DFT results

gas-phase dissociative ionization e⁻ + Ti(NEt2)2 → Ti(NEt2)⁺ (rearranged) + NEt2 + 2 e⁻
functional: ωB97M-V//ωB97X-D3(BJ)
remark: not checked against measurements
thermochemical threshold at 0 K: 8.93 eV